We ran r²SCAN on Ca3Au4 [R-3] and found that its spectral extent of optical hyperbolicity is 0.00 eV and its absorptive part ε_2 of the interband dielectric function averaged from 800 to 2500 nm is 31.

We ran r²SCAN on CaLaZn10 [Pmmm] and found that its spectral extent of optical hyperbolicity is 0.00 eV and its absorptive part ε_2 of the interband dielectric function averaged from 800 to 2500 nm is 38.